First-principles data

At the DFT (r2SCAN) level, a (150) slab of hafnium zinc oxide (Hf3ZnO) (Cmcm) shows a specific surface energy of 1.8 J m-2.

At the r2SCAN+rVV10 level, Pr3SbSe3 (C2) shows a density of 6.83 g/cm3 and an energy above the lowest-energy combination of other phases of 20 meV/atom.

At the DFT (r2SCAN) level, niobium tungsten carbide (Nb15WC16) (Im-3m) shows an atomic volume of 11 Å3/atom.

According to DFT (r2SCAN), a (017) slab of actinium copper germanide (Ac3Cu4Ge4) (Immm) has a vacuum work function of 3.5 eV.

At the r2SCAN+U level, barium zinc nickel oxide (Ba2ZnNiO5) (Imma) shows a first-step weight loss due to O2 release of 3.3 %.

According to hybrid DFT (HSE06), NaLiZnSiTe4 (I-4) has a computed band gap of 2.4 eV.

According to DFT (r2SCAN), magnesium cobalt nitride (MgCo2N2) (P-3m1) has a density of 6.21 g/cm3, a crystal binding energy relative to isolated atoms of 4.38 eV atom⁻¹ and a N(E_F) of 0.201 per eV per atom.

According to r2SCAN+rVV10, Cs12O3Te2 (P21/m) has a formation energy from the elements of -1.1 eV atom⁻¹.

At the r2SCAN+U+rVV10 level, metavanadic acid(010) (P21/c) shows a specific surface energy of 0.5 J m-2.

At the r2SCAN+rVV10 level, barium aluminum selenide (Ba7Al2Se9) (P312) shows a density of 4.46 g/cm3, an energy above the lowest-energy combination of other phases of 108 meV/atom and a crystal binding energy relative to isolated atoms of 4.60 eV atom⁻¹.

At the DFT (r2SCAN) level, a (116) slab of zirconium aluminum germanide (ZrAl2Ge) (I4/mmm) shows a vacuum work function of 4.2 eV.

According to DFT (r2SCAN), lead copper gold oxide (PbCu4Au3O12) (P2) has a magnetization M of 0.0 μB per atom.

According to DFT (r2SCAN), He_{i} in CaNi9Rh3Ge2As5 (Pm) (remark: in a cell of 40 atoms) has a He binding energy (one added atom) of -0.41 eV and an effective volume of one added helium atom of 2.3 Å³.

At the hybrid DFT (HSE06) level, Nd2Ge2O7 (Fd-3m) (remark: 4f levels left out) shows a computed minimum vertical gap between the valence and conduction bands of 4.53 eV and a computed energy gap including spin-orbit interaction of 4.32 eV.

At the DFT (r2SCAN) level, FeCo5 (Cmmm) shows an atomic volume of 11 Å3/atom.

At the r2SCAN+rVV10 level, Li4Au (I4/m) shows a formation energy from the elements of -0.3 eV atom⁻¹.